[TASK] H_i near the HfO2/InAs(001) interface with In termination, 7.1 Å into the InAs from interface 2, the lower cation-terminated (001) face of InAs against HfO2, bonded to 1 As at charge +1, bonded to 1 In at charge -1 (remark: one site in one model; a metastable level in HSE06; its depth differs with its charge; the same calculation in HSE06 missed its lab check): 0/-1 trap level above the InAs valence band edge = 0.21 eV
[TASK] an As vacancy near the interface of Al2O3 on In-terminated InAs(001), 8.2 Å into the InAs from interface 2, the lower cation-terminated (001) face of InAs against Al2O3, at a site bonded to 4 In (remark: one site in one model; one charge is only metastable; a charge may be bound only by the small cell; the same calculation in HSE06 missed its lab check): -1/-2 trap level above the InAs valence band edge = 1.38 eV